First-principles data

| formula | space group | case | method | remark | work function Φ [eV] |
|---|---|---|---|---|---|
| tetragonal TaWMoSi6 | I4mm, No. 107 | (110) facet, 6.8 Å thick | DFT-PBEsol | - | 4.3 |
| 1T-HfTe2 | P-3m1, No. 164 | freestanding sheet, 2-layer | DFT (LDA) | doubtful | 5.0 |